{"compound": "Nb2WMoC4", "space_group": "P3m1, no. 156", "method": "HSE", "remark": "doubtful: it includes the strain energy of another functional's geometry", "formation energy [eV per atom]": -0.19}